DFT results

LAK ΔSCF on r2SCAN geometries predicts that an O atom (neighbours Ga at 2.03 Å (which has 5 O), Zn at 2.06 Å (4 O), In at 2.09 Å (5 O), In at 2.32 Å (6 O); 2.78 Å from the defect) at an O vacancy holding one H (charge +1; as H on metal; the missing O was bonded to 1 In, 1 Ga and 2 Zn; nearest metals Ga at 1.9 Å, In at 2.3 Å, Zn at 2.6 Å, Zn at 3.1 Å and In at 3.6 Å) in amorphous InGaZnO4 (remark: not checked against measurements; a learned potential made the glass; includes a lasting rearrangement of the glass; without the cell's charged background, about 0.2 eV higher per unit of positive charge) has an O 1s core-level binding energy shift relative to the O average in the defect-free film of 0.08 eV.